We ran HISS on a regular Hf atom (as a self-trapping site) near the interface of HfO2/SiO2 on Si(110) (amorphous SiO2 at its second interface with HfO2 (interface 3), 0.5 Å into the SiO2, O coordination 5) (remark: one site in one model; shallow levels aren't counted) and found that its q for all E_F within the Si band gap is 0.00 e.